Simulation summary

Crystal; Symmetry; Functional; Remark; E_mix (ref. HgZn3S2Te2 and HgMg3S2Te2, both Cm) [meV/atom]
triclinic Hg2Mg5ZnS4Te4; #1; HSEsol; doubtful: it includes the strain energy of another functional's geometry; 14.56